Computed values

crystal & symmetry & method & result & experiment \\
\hline
SnNiMg2 & F-43m & r²SCAN+rVV10 & volume 17 Å³ per atom & - \\
Co3ErSi2 & Imma & r²SCAN, at 300 K with vibrations & volume at 300 K with vibrations by r2SCAN 13.21 Å³ per atom & - \\
BiPtMg & F-43m & r²SCAN+rVV10 & volume 22 Å³ per atom & - \\
Rb2Pb2O3 & I213 & DFT-r2SCAN & net magnetic moment 0.0 μB per atom & - \\
CaNaP & P-62m & r²SCAN+rVV10 & density 2.32 g/cm³; energy above competing phases 15 meV/atom; cohesive energy 3.27 eV/atom & - \\
Au3Cs & R-3m & DFT-PBEsol & net magnetic moment 0.0 μB per atom & - \\
KSn4(PO4)3 & F-43c & r²SCAN, of the electrons alone, at long wavelengths & birefringence 0.000; refractive index 1.871 & - \\
SnAuLi & P6_3/mmc & r²SCAN+rVV10 & formation energy -0.4 eV per atom & - \\
BaMg4Ge2 & P42/mnm & r²SCAN+rVV10 & net magnetic moment 0.0 μB per atom & - \\
NaNbSe2 & P63/mmc & r²SCAN+rVV10 & formation energy -1.2 eV per atom & - \\
TlPd & P6/mmm & DFT-PBEsol & resistivity at 300 K of a square wire 8 nm wide, with spin-orbit coupling 14.2 μΩ cm & - \\
Cd5Li4As5 & R3m & DFT-r2SCAN & net magnetic moment 0.0 μB per atom & - \\
ZnSnSb2 & I-42d & DFT-HSE06 & calculated least direct gap 0.58 eV & band gap = 0.4 eV (chalcopyrite, 298 K) \\
RaPd2Bi2 & P4/nmm & DFT-r2SCAN & density 10.40 g/cm³; energy above competing phases -36 meV/atom; cohesive energy 3.47 eV/atom; states at Fermi level 0.57 per eV per atom & - \\
PbIF & P4/nmm & an optimally tuned hybrid with spin-orbit coupling & calculated band gap 2.9 eV & - \\
Cr2GaCsO8 & C2/m & DFT-r2SCAN & volume 17 Å³ per atom & - \\